Simulation summary

## S solute at the Σ7(21$\bar{3}$0)[0001] STGB in hcp Ru, substituted for the most compressed Ru atom, one solute atom per 0.61 nm² of grain boundary
r2SCAN results
remark: this method missed its lab check
segregation energy relative to a substitutional site in bulk Ru (negative = favorable segregation): -2.39 eV